Calculated properties

DFT-r2SCAN run on ZrFe3 (space group P63/mmc) finished: ΔHf = 0.12 eV/atom
r2SCAN+U run on MgMnO(PO4) (space group Cc) finished: calculated band-gap energy = 1.48 eV
DFT-HSE06 run on BaSm4Si3O12Se (space group P-6) (remark: 4f levels left out) finished: calculated smallest direct gap = 3.56 eV, calculated E_gap with SO coupling = 3.52 eV
DFT-r2SCAN run on Ba3La4O9(10-2) surface (space group Cc) finished: E_surf = 0.81 J/m^2